Computed values

Task: estimate the r2SCAN result for L21 ScPd₂Ga.
Answer: net magnetic moment μ 0.00 Bohr magnetons per atom

Task: estimate the r2SCAN result for Tl₃CdNi₄O₁₄ (R3̄m) (remark: the magnetic order is undecided).
Answer: net magnetic moment μ 0.05 Bohr magnetons per atom

Task: estimate the vdW-DF-cx result for CoRhBi₂ (Pmm2).
Answer: net magnetic moment μ 0.00 Bohr magnetons per atom

Q: What does r2SCAN give for Nb₇Ge (P2₁/m)?
A: The net magnetic moment μ is 0.00 Bohr magnetons per atom.

Task: estimate the r2SCAN result for NbFeRh₂ (I4/mmm).
Answer: net magnetic moment μ 0.00 Bohr magnetons per atom

Task: estimate the r2SCAN+rVV10 result for FeGa2S5 (P2/c) (remark: the magnetic order is undecided).
Answer: net magnetic moment μ 0.00 Bohr magnetons per atom

Q: What does r2SCAN+U give for NiAl₂O₅ (P1̄)?
A: The net magnetic moment μ is 0.00 Bohr magnetons per atom.

Q: What does r2SCAN give for manganese metagermanate (MnGeO₃) (R3c)?
A: The net magnetic moment μ is 0.00 Bohr magnetons per atom.

Task: estimate the r2SCAN+rVV10 result for LaCu₃O₂(CO₃) (Pmn2₁).
Answer: net magnetic moment μ 0.00 Bohr magnetons per atom

Task: estimate the PBEsol result for Ca₃Fe₂B₄C₄AsP (Aea2) (remark: the magnetic order is undecided).
Answer: net magnetic moment μ 0.00 Bohr magnetons per atom

Q: What does r2SCAN give for YRhZn (Pnma)?
A: The net magnetic moment μ is 0.00 Bohr magnetons per atom.

Task: estimate the r2SCAN result for RaBa₄CaIn₄NOF₂₅ (Pm).
Answer: net magnetic moment μ 0.00 Bohr magnetons per atom